Calculated properties

We ran r2SCAN meta-GGA on Co8N in Fm-3m and found that its density of states within about 0.2 eV of the Fermi energy is 0.816 states/eV per atom, its spin polarization ratio near the Fermi energy is -79.05 % and its largest single-site spin moment (m_max) is 2.054 Bohr magnetons.